Computed values

According to DFT (PBE), an Al atom occupying a Ga lattice site (AlGa) (site 3 of 3) in As2 Ga3 In1 Sb2 (P3m1) (doped at 1 in 12, biaxially strained by +1.6% in the (0001) plane) has a calculated electronic gap between occupied and empty levels of 0.000 eV.

According to PW91, a neutral Ge interstitial in α-GeTe (R3m) (under -1.6% of biaxial strain in the (0001) plane, 32-atom cell) has a calculated electronic gap between occupied and empty levels of 0.000 eV.

According to DFT (PBEsol), a P atom occupying a Ge lattice site (PGe) (next to 4 Ge) in Ge1 Si1 (R-3m) (1 out of 16) has a calculated electronic gap between occupied and empty levels of 0.000 eV.

According to DFT (PBE), a Sb atom occupying a Ru lattice site (SbRu) in K1 La1 O6 Ru2 (Amm2) (1 out of 6) has a calculated electronic gap between occupied and empty levels of 0.000 eV.

According to B3LYP, Zn substituting for Al in In2AlP2As (P3m1) (under +1.5% of biaxial strain in the (0001) plane (on the ordered crystal's own axes), 1 in 4) has a calculated electronic gap between occupied and empty levels of 0.000 eV.

According to DFT (PBEsol), a P atom occupying a S lattice site (PS) (site 1 of 6) in Hg1 S2 Zn1 (P3m1) (1 out of 18) has a calculated electronic gap between occupied and empty levels of 0.000 eV.

At the DFT (PBEsol) level, a La atom occupying a Ba lattice site (LaBa) in cubic barium difluoride (Fm-3m) (1 out of 8) shows a calculated electronic gap between occupied and empty levels of 0.000 eV.

At the HSE06@PBE level, N substituting for O (next to 1 Al and 2 Ga) in GaAlO3 (P21) (8.33% N) shows a calculated electronic gap between occupied and empty levels of 2.807 eV, a total spin magnetic moment of the cell of 1 Bohr magnetons and a largest single-site spin moment (m_max) of 0.287 Bohr magnetons.